Q: What does r²SCAN give for rhombohedral CSi3(11-20) (R3m, rhombohedral) (t_film = 6.8 Å)?
A: The vacuum work function is 4.87 eV.

Q: What does PBEsol give for a neutral Pt vacancy in orthorhombic PtSi (Pnma) (32-atom cell)?
A: The mean radial displacement of the defect's first coordination shell (positive outward) is -0.104 Å and the max. displacement of host atoms is 0.236 Å.